Calculated properties

Q: What does DFT-HSE06 give for N on O's site in amorphous InGaZnO4 of low density (4.75 g/cm³) (at an O site originally bonded to Ga at 1.86 Å, Zn at 1.96 Å, Zn at 2.00 Å, Zn at 2.07 Å) (remark: a learned potential made the glass; not checked against measurements, and a related check on crystals missed; the RPA puts such levels lower in energy; one site in one model)?
A: The transition level below conduction band (+1/-1) is 1.27 eV.